Relaxed structures from a DFT study of the reaction O-H* + O-Ta(NMe2)4* → (O)2Ta(NMe2)3* + HNMe2 (later ligand exchange; following O-H* + Ta(NMe2)5 → O-Ta(NMe2)4* + HNMe2; the grafted Ta is bonded to one O of the surface) on hydroxylated α-Al2O3(0001), with 15.3 bridging OH per nm²

They can include metastable forms, forms that only their symmetry keeps from distorting, and reference structures, such as a clean host or a free molecule. Many lattices were held, and may come from another functional. Learned potentials proposed many of the starting structures, and made any amorphous part.

A free molecule (10 C, 30 H, 5 N and 1 Ta atoms), relaxed in r2SCAN+rVV10:
46
pbc="F F F"
Ta 0.021 0.044 -0.023
C 0.041 1.386 2.718
N -0.685 0.514 1.818
C -1.862 -0.026 2.458
H 0.328 0.882 3.656
H 0.957 1.756 2.25
H -0.575 2.256 2.996
H -2.446 -0.622 1.753
H -2.509 0.775 2.852
H -1.603 -0.672 3.315
C 2.834 -1.009 0.173
N 1.646 -0.715 0.955
C 1.783 -1.274 2.281
H 3.727 -0.565 0.64
H 2.748 -0.61 -0.841
H 3.015 -2.093 0.094
H 0.865 -1.14 2.851
H 2.612 -0.805 2.836
H 2.007 -2.354 2.238
C -2.816 -0.802 -1.203
N -1.907 0.193 -0.683
C -2.638 1.411 -0.377
H -2.305 -1.754 -1.346
H -3.255 -0.491 -2.165
H -3.661 -0.969 -0.513
H -3.119 1.814 -1.283
H -1.974 2.18 0.024
H -3.437 1.236 0.362
C 2.07 2.277 -0.431
N 0.828 1.655 -0.858
C 0.261 2.365 -1.993
H 2.508 1.734 0.407
H 1.9 3.319 -0.12
H 2.803 2.296 -1.252
H 0.947 2.345 -2.853
H -0.686 1.918 -2.296
H 0.079 3.422 -1.743
C -0.069 -1.407 -2.708
N 0.173 -1.536 -1.286
C 0.398 -2.916 -0.921
H -0.295 -0.371 -2.974
H 0.818 -1.72 -3.282
H -0.911 -2.029 -3.052
H -0.493 -3.541 -1.105
H 1.22 -3.357 -1.508
H 0.652 -2.999 0.139

A slab (49 Al, 8 C, 44 H, 4 N, 84 O and 1 Ta atoms), relaxed in r2SCAN+rVV10 with the first 35 atoms held:
190
Lattice="12.5758 0 0 -6.2879 10.891 0 0 0 25" pbc="T T F"
Al 0.001 0 6
Al 8.085 1.556 6
Al 3.594 3.112 6
Al -0.897 4.668 6
Al 7.187 6.224 6
Al 2.696 7.78 6
Al -1.796 9.335 6
O 11.002 0.59 6.137
O 1.299 1.069 6.137
O 3.871 1.453 6.137
O 6.511 2.146 6.137
O 9.383 2.625 6.137
O -0.621 3.009 6.137
O 2.019 3.702 6.137
O 4.892 4.181 6.137
O 7.464 4.565 6.137
O -2.472 5.258 6.137
O 0.401 5.737 6.137
O 2.972 6.121 6.137
O 5.612 6.814 6.137
O -4.091 7.293 6.137
O -1.519 7.677 6.137
O 1.121 8.369 6.137
O 3.994 8.848 6.137
O 6.565 9.233 6.137
O -3.37 9.925 6.137
O -0.498 10.404 6.137
O 2.074 10.789 6.137
Al 5.391 1.038 7.002
Al 0.899 2.594 7.002
Al 8.984 4.149 7.002
Al 4.492 5.705 7.002
Al 0.001 7.261 7.002
Al -4.491 8.817 7.002
Al 3.594 10.373 7.002
Al 2.696 0.519 7.276
Al 10.78 2.074 7.277
Al 6.289 3.631 7.277
Al 1.798 5.188 7.281
Al -2.694 6.742 7.277
Al 5.389 8.298 7.282
Al 0.9 9.855 7.278
O 4.278 0.067 8.274
O 6.789 0.561 8.273
O 9.602 0.931 8.273
O -0.214 1.621 8.276
O 2.298 2.114 8.272
O 5.108 2.489 8.274
O 7.871 3.178 8.274
O 10.382 3.672 8.27
O 0.618 4.045 8.276
O 3.374 4.739 8.288
O 5.887 5.228 8.274
O 8.701 5.601 8.271
O -1.109 6.289 8.278
O 1.404 6.784 8.284
O 4.199 7.149 8.295
O 6.968 7.845 8.278
O -3.093 8.338 8.272
O -0.279 8.711 8.277
O 2.476 9.401 8.284
O 4.99 9.893 8.276
O -4.775 10.266 8.275
Al 8.092 1.556 9.145
Al 3.596 3.108 9.145
Al -0.895 4.664 9.144
Al 7.186 6.22 9.144
Al -1.795 9.335 9.142
Al -6.287 10.889 9.15
Al 2.691 7.787 9.174
Al 5.394 1.038 9.602
Al 0.898 2.589 9.603
Al 8.986 4.152 9.6
Al 4.479 5.708 9.618
Al 0 7.259 9.605
Al -4.495 8.822 9.605
Al 3.594 10.369 9.609
O 8.361 0.129 10.447
O -0.623 3.236 10.443
O 7.47 4.793 10.444
O 8.297 7.187 10.449
O 11.188 0.48 10.462
O 1.115 0.963 10.457
O 3.877 1.673 10.455
O 6.7 2.036 10.456
O 9.2 2.523 10.456
O 2.213 3.575 10.454
O 4.709 4.074 10.456
O -2.279 5.15 10.451
O 0.233 5.645 10.474
O 2.947 6.335 10.532
O 5.789 6.701 10.471
O -1.522 7.905 10.45
O 1.3 8.234 10.491
O 3.804 8.734 10.46
O 6.564 9.46 10.459
O -3.182 9.819 10.453
O -0.679 10.299 10.453
Al 2.7 0.517 11.382
Al 10.784 2.081 11.379
Al 6.302 3.63 11.364
Al 1.795 5.13 11.402
Al -2.695 6.744 11.368
Al 5.389 8.304 11.393
Al 0.906 9.858 11.371
Al -0.017 0.03 11.717
Al 8.066 1.576 11.713
Al 3.591 3.119 11.709
Al -0.908 4.69 11.706
Al 7.172 6.253 11.707
Al -1.812 9.36 11.703
Al 2.664 7.779 11.771
O 0.624 4.252 12.539
O 6.94 0.445 12.599
H 4.827 0.6 12.648
O 9.611 1.109 12.557
O -0.417 1.56 12.613
O 2.455 2 12.586
H 0.33 2.186 12.625
O 5.13 2.656 12.556
O 7.675 3.101 12.615
O -2.042 3.569 12.593
H 8.44 3.704 12.63
O 3.179 4.643 12.61
O 6.075 5.098 12.582
H 3.919 5.274 12.601
O 8.716 5.774 12.553
O -1.313 6.231 12.586
H -0.581 6.872 12.562
O 4.234 7.361 12.599
O 6.778 7.773 12.614
O -2.963 8.239 12.565
H 7.533 8.388 12.624
O -0.27 8.875 12.551
O 2.279 9.352 12.562
O 5.15 9.793 12.608
H 3.035 9.964 12.596
O -4.765 10.446 12.563
O -2.213 10.872 12.621
O 1.661 6.741 12.966
H 7.342 0.159 13.425
H 2.81 1.739 13.44
H -1.652 3.306 13.432
H 6.517 4.773 13.372
H 5.544 9.496 13.434
H 9.776 1.374 13.463
H 5.295 2.923 13.462
H 0.75 4.491 13.502
H 8.877 6.031 13.462
H 4.252 7.768 13.475
H -2.668 8.021 13.451
H -0.133 9.161 13.456
H -4.603 10.71 13.47
H 4.932 5.717 14.312
H -1.22 7.319 14.438
Ta 1.865 6.608 14.85
H 2.863 10.394 14.84
H 1.058 2.663 14.921
H -1.166 5.285 15.033
H 2.593 3.532 15.089
H 1.276 9.63 15.075
H 4.773 4.186 15.199
N 0.88 4.751 15.175
C 4.703 5.288 15.284
C 1.563 3.491 15.443
H -0.866 3.588 15.415
C -1.03 7.732 15.427
N 2.925 8.343 15.365
H -1.254 8.815 15.423
C 2.305 9.656 15.437
H 4.801 9.31 15.484
C -0.511 4.616 15.592
N 3.404 5.692 15.742
N 0.339 7.49 15.821
H 4.835 7.579 15.863
H 5.491 5.597 15.99
C 4.241 8.484 15.959
H -1.74 7.266 16.13
H 1.564 3.244 16.518
H 2.288 10.025 16.478
H -0.648 4.809 16.669
H 4.185 8.748 17.031
C 3.24 5.477 17.164
C 0.519 7.83 17.221
H 3.532 4.454 17.442
H 0.122 8.835 17.43
H 2.195 5.604 17.469
H 1.576 7.827 17.497
H 3.857 6.173 17.755
H -0.015 7.124 17.879

A slab (49 Al, 8 C, 44 H, 4 N, 84 O and 1 Ta atoms), relaxed in r2SCAN+rVV10 with the first 35 atoms held:
190
Lattice="12.5758 0 0 -6.2879 10.891 0 0 0 25" pbc="T T F"
Al 0.001 0 6
Al 8.085 1.556 6
Al 3.594 3.112 6
Al -0.897 4.668 6
Al 7.187 6.224 6
Al 2.696 7.78 6
Al -1.796 9.335 6
O 11.002 0.59 6.137
O 1.299 1.069 6.137
O 3.871 1.453 6.137
O 6.511 2.146 6.137
O 9.383 2.625 6.137
O -0.621 3.009 6.137
O 2.019 3.702 6.137
O 4.892 4.181 6.137
O 7.464 4.565 6.137
O -2.472 5.258 6.137
O 0.401 5.737 6.137
O 2.972 6.121 6.137
O 5.612 6.814 6.137
O -4.091 7.293 6.137
O -1.519 7.677 6.137
O 1.121 8.369 6.137
O 3.994 8.848 6.137
O 6.565 9.233 6.137
O -3.37 9.925 6.137
O -0.498 10.404 6.137
O 2.074 10.789 6.137
Al 5.391 1.038 7.002
Al 0.899 2.594 7.002
Al 8.984 4.149 7.002
Al 4.492 5.705 7.002
Al 0.001 7.261 7.002
Al -4.491 8.817 7.002
Al 3.594 10.373 7.002
Al 2.696 0.518 7.277
Al 10.78 2.074 7.277
Al 6.289 3.632 7.277
Al 1.798 5.189 7.281
Al -2.695 6.742 7.277
Al 5.389 8.298 7.282
Al 0.901 9.854 7.278
O 4.279 0.067 8.277
O 6.789 0.56 8.275
O 9.6 0.931 8.275
O -0.214 1.623 8.276
O 2.298 2.116 8.276
O 5.109 2.488 8.275
O 7.871 3.178 8.276
O 10.382 3.67 8.27
O 0.62 4.045 8.278
O 3.374 4.736 8.287
O 5.887 5.224 8.272
O 8.7 5.599 8.273
O -1.109 6.289 8.277
O 1.401 6.787 8.284
O 4.2 7.148 8.29
O 6.97 7.847 8.274
O -3.092 8.339 8.27
O -0.276 8.711 8.279
O 2.472 9.401 8.284
O 4.99 9.894 8.273
O -4.773 10.268 8.274
Al 8.09 1.555 9.147
Al 3.598 3.108 9.145
Al -0.896 4.664 9.14
Al 7.183 6.222 9.145
Al -1.793 9.333 9.142
Al -6.287 10.889 9.149
Al 2.693 7.785 9.174
Al 5.397 1.036 9.604
Al 0.897 2.59 9.604
Al 8.982 4.151 9.601
Al 4.482 5.711 9.616
Al 0.003 7.262 9.609
Al -4.495 8.819 9.602
Al 3.593 10.37 9.609
O -0.619 3.238 10.447
O -2.282 5.147 10.448
O 5.806 6.7 10.447
O 8.302 7.187 10.448
O -1.524 7.906 10.443
O 3.799 8.737 10.448
O 8.362 0.124 10.459
O 11.188 0.484 10.459
O 1.114 0.964 10.457
O 3.875 1.675 10.453
O 6.702 2.037 10.457
O 9.2 2.523 10.458
O 2.207 3.576 10.475
O 4.705 4.076 10.463
O 7.467 4.79 10.454
O 0.233 5.645 10.472
O 2.935 6.328 10.505
O 1.302 8.231 10.512
O 6.565 9.462 10.452
O -3.184 9.816 10.455
O -0.677 10.299 10.459
Al 2.696 0.515 11.371
Al 10.786 2.08 11.378
Al 6.301 3.633 11.377
Al 1.796 5.144 11.4
Al -2.697 6.745 11.363
Al 5.394 8.302 11.386
Al 0.909 9.851 11.386
Al 12.557 0.024 11.719
Al 8.068 1.579 11.713
Al 3.59 3.117 11.708
Al -0.914 4.697 11.696
Al 7.165 6.252 11.711
Al -1.816 9.355 11.701
Al 2.691 7.773 11.774
O 5.132 2.649 12.546
O 4.272 7.332 12.494
O 6.938 0.445 12.601
H 4.834 0.597 12.627
O 9.609 1.114 12.564
O -0.417 1.554 12.616
O 2.459 1.997 12.601
O 7.665 3.098 12.622
O -2.03 3.567 12.601
H 8.418 3.717 12.65
O 0.618 4.276 12.567
O 3.195 4.661 12.624
O 6.042 5.112 12.59
H 3.955 5.276 12.58
O 8.71 5.769 12.552
O -1.32 6.235 12.568
H -0.6 6.886 12.613
O 6.789 7.781 12.603
O -2.945 8.229 12.591
H 7.548 8.39 12.62
O -0.278 8.869 12.557
O 2.3 9.345 12.602
O 5.133 9.795 12.58
H 3.066 9.95 12.599
O -4.761 10.444 12.555
O -2.211 10.875 12.617
H 0.337 2.17 12.651
O 1.736 6.716 12.997
H 7.321 0.189 13.444
H 2.853 1.652 13.407
H -1.606 3.272 13.413
H 6.418 4.844 13.433
H -2.563 7.941 13.425
H 5.435 9.484 13.437
H 9.777 1.39 13.466
H 5.334 2.868 13.456
H 0.591 4.626 13.49
H 8.871 6.038 13.458
H 4.295 7.412 13.478
H -0.19 9.167 13.463
H -4.602 10.677 13.471
H 3.453 3.274 14.367
H 1.338 9.258 14.511
H -1.695 5.158 14.824
Ta 2.102 6.303 14.824
H 6.034 7.188 14.989
H 3.341 9.365 14.98
N 0.389 5.127 15.223
H -0.978 6.735 15.161
N 3.932 7.338 15.177
H -0.536 3.226 15.278
H 1.221 3.184 15.301
H 5.194 5.653 15.253
C 3.631 3.5 15.411
C -0.943 5.68 15.433
C 5.203 6.707 15.526
C 0.897 9.066 15.491
H 5.017 9.13 15.469
H -0.194 9.257 15.465
H 4.722 3.486 15.605
C 3.995 8.736 15.584
C 0.36 3.74 15.664
N 3.065 4.78 15.726
N 1.163 7.706 15.901
H 3.2 2.696 16.033
H 1.321 9.794 16.201
H -1.243 5.578 16.489
H 5.414 6.784 16.606
H 3.729 8.871 16.646
H 0.314 3.65 16.763
C 3.131 5.029 17.154
C 0.739 7.499 17.271
H 2.916 6.077 17.391
H -0.278 7.892 17.422
H 4.144 4.83 17.534
H 0.727 6.438 17.526
H 2.429 4.394 17.719
H 1.4 8.021 17.982

A slab (49 Al, 8 C, 44 H, 4 N, 84 O and 1 Ta atoms), relaxed in r2SCAN+rVV10 with the first 35 atoms held:
190
Lattice="12.5758 0 0 -6.2879 10.891 0 0 0 25" pbc="T T F"
Al 0.001 0 6
Al 8.085 1.556 6
Al 3.594 3.112 6
Al -0.897 4.668 6
Al 7.187 6.224 6
Al 2.696 7.78 6
Al -1.796 9.335 6
O 11.002 0.59 6.137
O 1.299 1.069 6.137
O 3.871 1.453 6.137
O 6.511 2.146 6.137
O 9.383 2.625 6.137
O -0.621 3.009 6.137
O 2.019 3.702 6.137
O 4.892 4.181 6.137
O 7.464 4.565 6.137
O -2.472 5.258 6.137
O 0.401 5.737 6.137
O 2.972 6.121 6.137
O 5.612 6.814 6.137
O -4.091 7.293 6.137
O -1.519 7.677 6.137
O 1.121 8.369 6.137
O 3.994 8.848 6.137
O 6.565 9.233 6.137
O -3.37 9.925 6.137
O -0.498 10.404 6.137
O 2.074 10.789 6.137
Al 5.391 1.038 7.002
Al 0.899 2.594 7.002
Al 8.984 4.149 7.002
Al 4.492 5.705 7.002
Al 0.001 7.261 7.002
Al -4.491 8.817 7.002
Al 3.594 10.373 7.002
Al 2.696 0.519 7.276
Al 10.78 2.074 7.277
Al 6.289 3.631 7.277
Al 1.798 5.189 7.281
Al -2.695 6.742 7.277
Al 5.389 8.298 7.283
Al 0.9 9.855 7.278
O 4.278 0.067 8.274
O 6.789 0.561 8.273
O 9.601 0.932 8.273
O -0.214 1.621 8.276
O 2.298 2.113 8.272
O 5.108 2.489 8.274
O 7.871 3.179 8.275
O 10.382 3.672 8.27
O 0.618 4.045 8.276
O 3.374 4.739 8.288
O 5.887 5.228 8.274
O 8.701 5.601 8.271
O -1.109 6.29 8.278
O 1.404 6.784 8.284
O 4.199 7.149 8.295
O 6.967 7.845 8.278
O -3.093 8.338 8.272
O -0.279 8.711 8.278
O 2.475 9.401 8.284
O 4.99 9.893 8.276
O -4.775 10.266 8.275
Al 8.092 1.556 9.145
Al 3.596 3.108 9.145
Al -0.895 4.664 9.144
Al 7.186 6.22 9.144
Al -1.795 9.335 9.142
Al 2.691 7.787 9.174
Al -6.287 10.889 9.15
Al 5.394 1.038 9.602
Al 0.897 2.589 9.602
Al 8.986 4.153 9.6
Al 4.479 5.709 9.617
Al 0 7.26 9.605
Al -4.496 8.822 9.605
Al 3.594 10.37 9.609
O 8.361 0.13 10.447
O -0.623 3.237 10.443
O 7.469 4.793 10.445
O 8.297 7.187 10.45
O 11.188 0.48 10.463
O 1.114 0.962 10.457
O 3.877 1.673 10.455
O 6.7 2.036 10.456
O 9.2 2.524 10.456
O 2.213 3.574 10.453
O 4.709 4.074 10.456
O -2.28 5.15 10.451
O 0.232 5.646 10.474
O 2.946 6.335 10.532
O 5.789 6.701 10.471
O -1.522 7.905 10.451
O 1.299 8.234 10.492
O 3.804 8.734 10.46
O 6.563 9.46 10.459
O -3.183 9.819 10.453
O -0.679 10.299 10.454
Al 2.7 0.517 11.382
Al 10.784 2.082 11.379
Al 6.301 3.631 11.365
Al 1.795 5.127 11.398
Al -2.695 6.745 11.368
Al 5.388 8.304 11.394
Al 0.907 9.858 11.371
Al -0.018 0.03 11.718
Al 8.066 1.577 11.713
Al 3.591 3.119 11.709
Al -0.908 4.691 11.707
Al 7.172 6.254 11.707
Al -1.812 9.361 11.703
Al 2.664 7.779 11.772
O 0.624 4.255 12.539
O 6.94 0.446 12.6
H 4.826 0.601 12.649
O 9.611 1.11 12.558
O -0.417 1.56 12.613
O 2.454 2 12.586
H 0.331 2.185 12.628
O 5.129 2.656 12.557
O 7.673 3.101 12.616
O -2.042 3.569 12.593
H 8.437 3.705 12.631
O 3.178 4.644 12.609
O 6.073 5.099 12.583
H 3.918 5.275 12.6
O 8.715 5.775 12.554
O -1.313 6.231 12.587
H -0.581 6.872 12.563
O 4.235 7.361 12.599
O 6.777 7.773 12.615
O -2.962 8.239 12.567
H 7.533 8.388 12.625
O -0.27 8.878 12.553
O 2.28 9.354 12.561
O 5.149 9.793 12.608
H 3.036 9.965 12.594
O -4.765 10.446 12.563
O -2.213 10.873 12.621
O 1.664 6.745 12.973
H 7.346 0.161 13.425
H 2.81 1.738 13.439
H -1.651 3.304 13.431
H 6.514 4.775 13.374
H 5.543 9.495 13.434
H 9.777 1.376 13.463
H 5.292 2.926 13.461
H 0.75 4.498 13.5
H 8.877 6.03 13.463
H 4.25 7.767 13.475
H -2.663 8.018 13.451
H -0.136 9.173 13.455
H -4.603 10.708 13.47
H 4.928 5.713 14.321
H -1.204 7.34 14.446
H 2.89 10.391 14.836
H 1.038 2.67 14.918
Ta 1.868 6.61 14.856
H -1.167 5.31 15.021
H 2.578 3.529 15.095
H 1.3 9.631 15.064
H 4.768 4.178 15.203
N 0.873 4.759 15.176
C 4.699 5.28 15.292
C 1.546 3.494 15.443
H -0.884 3.61 15.393
C -1.013 7.751 15.436
N 2.944 8.34 15.362
H -1.23 8.836 15.431
C 2.328 9.655 15.43
H 4.818 9.307 15.513
C -0.522 4.634 15.581
N 3.4 5.685 15.751
N 0.353 7.501 15.832
H 4.85 7.57 15.862
H 5.488 5.583 16
C 4.255 8.473 15.969
H -1.729 7.29 16.136
H 1.538 3.245 16.517
H 2.309 10.025 16.47
H -0.667 4.818 16.659
H 4.191 8.717 17.046
C 3.228 5.455 17.169
C 0.538 7.848 17.229
H 3.527 4.432 17.441
H 0.155 8.86 17.431
H 2.179 5.57 17.466
H 1.596 7.834 17.502
H 3.834 6.152 17.772
H -0.004 7.155 17.893

A slab (49 Al, 8 C, 44 H, 4 N, 84 O and 1 Ta atoms), relaxed in r2SCAN+rVV10 with the first 35 atoms held:
190
Lattice="12.5758 0 0 -6.2879 10.891 0 0 0 25" pbc="T T F"
Al 0.001 0 6
Al 8.085 1.556 6
Al 3.594 3.112 6
Al -0.897 4.668 6
Al 7.187 6.224 6
Al 2.696 7.78 6
Al -1.796 9.335 6
O 11.002 0.59 6.137
O 1.299 1.069 6.137
O 3.871 1.453 6.137
O 6.511 2.146 6.137
O 9.383 2.625 6.137
O -0.621 3.009 6.137
O 2.019 3.702 6.137
O 4.892 4.181 6.137
O 7.464 4.565 6.137
O -2.472 5.258 6.137
O 0.401 5.737 6.137
O 2.972 6.121 6.137
O 5.612 6.814 6.137
O -4.091 7.293 6.137
O -1.519 7.677 6.137
O 1.121 8.369 6.137
O 3.994 8.848 6.137
O 6.565 9.233 6.137
O -3.37 9.925 6.137
O -0.498 10.404 6.137
O 2.074 10.788 6.137
Al 5.39 1.038 7.002
Al 0.899 2.594 7.002
Al 8.984 4.149 7.002
Al 4.492 5.705 7.002
Al 0.001 7.261 7.002
Al -4.49 8.817 7.002
Al 3.594 10.373 7.002
Al 2.696 0.519 7.282
Al 10.78 2.073 7.279
Al 6.29 3.63 7.279
Al 1.799 5.187 7.279
Al -2.695 6.743 7.274
Al 5.39 8.299 7.28
Al 0.9 9.855 7.276
O 4.276 0.071 8.278
O 6.788 0.558 8.274
O 9.6 0.93 8.274
O -0.214 1.624 8.279
O 2.295 2.127 8.295
O 5.111 2.493 8.284
O 7.871 3.175 8.277
O 10.381 3.669 8.273
O 0.622 4.044 8.288
O 3.377 4.725 8.287
O 5.886 5.221 8.279
O 8.698 5.596 8.272
O -1.119 6.292 8.268
O 1.398 6.781 8.274
O 4.206 7.149 8.279
O 6.971 7.844 8.276
O -3.093 8.341 8.272
O -0.284 8.713 8.274
O 2.479 9.4 8.274
O 4.992 9.893 8.273
O -4.773 10.269 8.275
Al 8.089 1.549 9.15
Al -0.906 4.668 9.137
Al 7.187 6.219 9.144
Al -1.797 9.339 9.146
Al 0.001 0 9.151
Al 3.607 3.109 9.172
Al 2.694 7.78 9.153
Al 5.393 1.039 9.612
Al 0.901 2.595 9.616
Al 8.974 4.142 9.605
Al 4.492 5.703 9.607
Al -0.007 7.277 9.591
Al -4.493 8.817 9.603
Al 3.594 10.364 9.607
O 0.177 5.636 10.425
O 8.311 7.182 10.445
O 3.806 8.727 10.449
O 8.365 0.116 10.454
O 11.188 0.47 10.46
O 1.112 0.965 10.463
O 3.867 1.686 10.454
O 6.703 2.032 10.46
O 9.203 2.514 10.457
O -0.62 3.233 10.464
O 2.211 3.617 10.539
O 4.684 4.095 10.508
O 7.46 4.784 10.457
O -2.297 5.14 10.457
O 2.967 6.305 10.463
O 5.804 6.694 10.458
O -1.518 7.904 10.453
O 1.313 8.243 10.453
O 6.565 9.456 10.451
O -3.18 9.812 10.456
O -0.675 10.296 10.459
Al 1.714 5.218 11.317
Al 2.701 0.514 11.373
Al 10.78 2.06 11.38
Al 6.291 3.624 11.402
Al -2.687 6.747 11.373
Al 5.395 8.29 11.386
Al 0.92 9.836 11.38
Al 8.064 1.57 11.717
Al -0.948 4.678 11.704
Al 7.194 6.241 11.701
Al 2.706 7.766 11.733
Al -1.804 9.358 11.712
Al 6.264 10.887 11.724
Al 3.596 3.138 11.775
O 5.152 2.635 12.543
O 1.585 6.607 12.539
O 6.962 0.422 12.611
H 4.816 0.617 12.642
O 9.608 1.097 12.561
O -0.421 1.531 12.612
O 2.455 1.969 12.594
H 0.348 2.125 12.594
O 7.679 3.102 12.61
O -2.042 3.545 12.611
H 8.438 3.71 12.634
O 0.61 4.256 12.57
O 6.055 5.135 12.606
O 8.727 5.766 12.554
O -1.313 6.213 12.604
H 4.472 6.403 12.61
H -0.566 6.838 12.607
O 4.25 7.347 12.581
O 6.804 7.776 12.575
O -2.932 8.225 12.595
H 7.551 8.399 12.601
O -0.267 8.866 12.564
O 2.286 9.296 12.605
O 5.119 9.762 12.578
H 3.054 9.894 12.642
O -4.762 10.422 12.55
O -2.212 10.874 12.612
O 3.264 4.486 13.049
H 7.389 0.129 13.422
H 2.835 1.655 13.421
H -1.628 3.262 13.432
H 0.684 4.712 13.414
H 6.414 4.827 13.445
H -2.543 7.941 13.426
H 5.378 9.405 13.431
H 9.768 1.363 13.468
H 5.231 2.924 13.477
H 8.881 6.023 13.464
H 1.73 6.365 13.486
H -0.118 9.171 13.461
H -4.592 10.643 13.467
H 0.894 2.797 14.326
H 5.785 6.929 14.322
H 5.555 1.248 14.828
Ta 3.405 4.594 14.912
H 3.005 7.733 14.945
H 1.27 8.013 14.994
H 7.092 3.032 15.11
H 3.843 1.459 15.221
N 1.835 5.988 15.231
H -0.261 6.305 15.177
H 1.347 1.397 15.308
C 1.144 2.483 15.336
N 4.992 3.239 15.306
C 5.583 6.929 15.388
C 2.084 7.415 15.432
C 4.85 1.796 15.472
H 6.543 4.642 15.615
H 0.226 4.66 15.602
C 6.35 3.574 15.717
C 0.492 5.709 15.718
H 5.249 7.945 15.661
N 2.286 3.207 15.846
N 4.586 5.958 15.759
H 6.529 6.757 15.931
H 0.257 2.611 15.979
H 5.057 1.492 16.512
H 2.131 7.667 16.504
H 6.529 3.301 16.772
H 0.391 5.959 16.788
C 2.522 2.866 17.235
C 4.39 5.924 17.194
H 2.473 1.777 17.379
H 3.484 5.366 17.465
H 3.512 3.194 17.56
H 4.257 6.94 17.593
H 5.244 5.461 17.716
H 1.766 3.319 17.897
